First-principles data

[r2SCAN] corundum (Al2O3), Ta in an interstitial position, total spin moment of 1 μB in the 0 charge state and 2 μB in the -1 charge state, with a metastable structure in the 0 charge state (remark: one charge is never the lowest (negative U); the spin is unsure; such energies were too low in their lab check): vertical optical transition energy for electron ionization at q = -1 = 2.81 eV, vertical PL energy, valence band hole captured by the defect at q = -1 = 4.34 eV
[HSE06] anatase TiO2 [I41/amd], Zn on Ti's site, net spin 1 μB at charge +1 and 0 μB at charge 0 (remark: the same atoms are lower as another defect; the host also self-traps holes; such energies were too low in their lab check): E_abs for hole photoemission to the valence band from q = +1 (vertical) = 2.43 eV
[HISS] beta-Si3N4 [P63/m], H–O complex (H_i–O_N), N site with Si coordination number 3 and average bond distance 1.74 Å, supercell moment 0 μB for charge -2, 1 μB for charge -3, metastable atomic arrangement for charge -2 (remark: it has rearranged away from the named sites; one charge is never the lowest (negative U); the pair isn't bound at some charges; such values missed their lab check): vertical optical transition energy for electron ionization at q = -3 = 1.82 eV, vertical PL energy, valence band hole captured by the defect at q = -3 = 4.80 eV
[r2SCAN] α-quartz SiO2 [P3221], H–C complex (H_i–C_Si), total spin moment of 1 μB in the 0 charge state and 0 μB in the -1 charge state, with a metastable structure in the 0 charge state (remark: one charge is never the lowest (negative U); such energies were too low in their lab check): vertical optical transition energy for electron ionization at q = -1 = 4.98 eV, vertical PL energy, valence band hole captured by the defect at q = -1 = 1.63 eV, E_abs for hole photoemission to the valence band from q = 0 (vertical) = 6.60 eV
[HSE06] HfZrO4 [Pc], Y on Zr's site, net spin 2 μB at charge +1 and 1 μB at charge 0 (remark: the same atoms are lower as another defect; the host also self-traps holes; such energies were too low in their lab check): E_abs for hole photoemission to the valence band from q = +1 (vertical) = 1.67 eV
[HISS] monoclinic ZrO2, Se substituting for O, O site with Zr coordination number 4 and average bond distance 2.21 Å, supercell moment 0 μB for charge +6, 1 μB for charge +5, metastable atomic arrangement for charge +6 (remark: it has rearranged away from the named sites; one charge is never the lowest (negative U); an unsure charge correction; the host also self-traps holes; such values missed their lab check): E_abs for hole photoemission to the valence band from q = +6 (vertical) = 4.74 eV
[r2SCAN] monoclinic HfO2 [P21/c], H–vacancy complex (H_i–Vac_Hf), total spin moment of 0 μB in the +1 charge state and 1 μB in the 0 charge state, with a metastable structure in the 0 charge state (remark: the host also self-traps holes; such energies were too low in their lab check): E_abs for hole photoemission to the valence band from q = +1 (vertical) = 4.37 eV
[r2SCAN] InGaZnO4 [P2/m], O–W complex (O_i–W_In), cations ordered, In site, first shell of 6 O with mean distance 2.19 Å, m_tot = 0 μB at q = +3 and 1 μB at q = +2, metastable (not lowest-energy) state at q = +2 (remark: one charge is never the lowest (negative U); such energies were too low in their lab check): vertical optical transition energy for electron ionization at q = +2 = 1.26 eV, vertical PL energy, valence band hole captured by the defect at q = +2 = 0.53 eV
[r2SCAN] Si, Si–Au complex (Si_i–Au_Si), net magnetization 0 μB (q = +1), 1 μB (q = 0) (remark: it has rearranged away from the named sites; one charge is never the lowest (negative U); such energies were too low in their lab check): vertical optical transition energy for electron ionization at q = 0 = 0.29 eV, vertical PL energy, valence band hole captured by the defect at q = 0 = 0.49 eV